Calculated properties

Fr2NaYbI6 (Fm-3m) by r2SCAN+rVV10 => calculated E_gap 0.00 eV
Ca2Ir3PtSi4 (P-4m2) by r2SCAN => Re(ε) at 633 nm -9.6, imaginary part of the dielectric constant at a wavelength of 633 nm 15
Tl2AgTaS4 (P21/c) by r2SCAN+rVV10 => linear pressure coefficient of Eg -69.4 meV/GPa, calculated change in band gap per unit volumetric strain 2.12 eV, calculated dE_g^dir/d ln V 1.98 eV, bulk modulus 30.6 GPa
Pd2Pt3Al3 (Immm) by r2SCAN => average Pd Bader charge -0.65 e, average Pt Bader charge -1.69 e, average Al Bader charge 2.12 e